First-principles data

crystal & system & functional & remark & ν_min(B) (lowest of 3 modes, fixed host) [cm^-1] & vibrational wavenumber of B in the frozen host (intermediate mode of three) [cm^-1] & highest of three vibrational eigenfrequencies with only the B atom free to move [cm^-1] \\
\hline
subsurface B_i in Ru(10-11) & 1.5 B nm⁻², minimum-energy subsurface site no deeper than 2.15 Å & rev-vdW-DF2 & a host atom moved far off its site & 312 & 363 & 656 \\